LuO₄Y in C2/m, No. 12 | HSE06 (remark: doubtful: it includes the strain energy of another functional's geometry) | YO₂–LuO₂ mixing energy (C2/m endmembers as reference) 0.486 meV per atom